First-principles data

Calculations on Cr3MoB4 [Pm, monoclinic] with GGA-PBEsol yield an avg. NN distance at the Cr site (7 neighbors) of 2.207 angstrom.